LiTaSiO5 in C2/c by r²SCAN => effective mass of holes at 3° to the bc-plane normal 1.9 m₀, effective hole mass along a direction tilted 3° from the c axis 4.2 m₀, b-axis hole effective mass 6.8 m₀
RbCuAl(PO4)2 in P2_1/c by r²SCAN => 11 component of the elastic stiffness tensor in Voigt notation 99.5 GPa, 12 component of the elastic stiffness tensor in Voigt notation 40.1 GPa, 13 component of the elastic stiffness tensor in Voigt notation 32.8 GPa, 22 component of the elastic stiffness tensor in Voigt notation 158 GPa, 23 component of the elastic stiffness tensor in Voigt notation 51.6 GPa, 33 component of the elastic stiffness tensor in Voigt notation 97.5 GPa